NH₂ adsorbed on O-precovered Ru(0001) with 11.8 O atoms per nm², surface cell area 1.02 nm² by rev-vdW-DF2 => net Bader charge on the adsorbate -0.19 e, work function change on adsorption -0.57 eV, highest harmonic wavenumber of the adsorbate 3412 cm-1
SiF adsorbed on Si-precovered Mo(110) with 14.3 Si atoms per nm², surface cell area 1.12 nm² by rev-vdW-DF2 => net Bader charge on the adsorbate 0.05 e, work function change on adsorption 0.04 eV, highest harmonic wavenumber of the adsorbate 843 cm-1
α-cristobalite SiO₂(101) with 4.9 OCH₃ per nm² and adsorbed NH₃, non-dissociative adsorption, θ = 0.61 nm⁻² by r2SCAN+rVV10 (remark: distant slab atoms move, so it may depend on the cell's size; at best metastable, as a reacted form is lower in r2SCAN+rVV10) => net Bader charge on the adsorbate 0.00 e, vacuum level shift on adsorption 0.06 eV
adsorbed CH₂CCHCH on Ir(111) by rev-vdW-DF2 => net Bader charge on the adsorbate -0.41 e, work function change on adsorption (one adsorbate per 1.03 nm²) -0.77 eV, highest harmonic wavenumber of the adsorbate 3040 cm-1
AlCl₃ adsorbed on the clean Rh(111) surface, non-dissociative adsorption, θ = 1.01 nm⁻² by r2SCAN+rVV10 (remark: at best metastable, as a reacted form is lower in r2SCAN+rVV10) => net Bader charge on the adsorbate 0.20 e, work function change on adsorption 0.46 eV
HF adsorbed on hydroxylated α-Al₂O₃(0001), with 5.1 terminal OH and 5.1 bridging OH per nm², non-dissociative adsorption, θ = 0.73 nm⁻² by r2SCAN+rVV10 (remark: at best metastable, as a reacted form is lower in r2SCAN+rVV10) => net Bader charge on the adsorbate -0.06 e, vacuum level shift on adsorption -0.05 eV